Simulation summary

| crystal | symmetry | system | functional | remark | result |
|---|---|---|---|---|---|
| ordered In₀.₅Al₀.₅P | P4̄m2 | Sb-for-In substitution (SbIn), with the pure elements as reservoirs | r²SCAN with HSE06 band edges | not checked against measurements | midgap formation energy 2.36 eV; ground-state defect charge for EF − EV = Eg/2 1 e |
| amorphous phase of In-Ga-Zn-O with 1:1:2 cation stoichiometry | - | metal atom (of those within 4 Å) whose 1s level changes most at an O vacancy (charge +2) | r2SCAN | such values missed their lab check; a learned potential made the glass; some sites aren't minima in HSE06; most sites include a lasting rearrangement of the glass | gallium-71 quadrupolar coupling magnitude C_Q averaged across 6 sites where the atom is gallium 35.9 MHz; minimum absolute ⁷¹Ga quadrupolar coupling constant C_Q among 6 sites where that atom is Ga 24.8 MHz; maximum absolute ⁷¹Ga quadrupolar coupling constant C_Q among 6 sites where that atom is Ga 61.9 MHz; standard deviation (1σ) of the magnitude of the ⁷¹Ga quadrupolar coupling constant C_Q over 6 sites where that atom is Ga 13.8 MHz |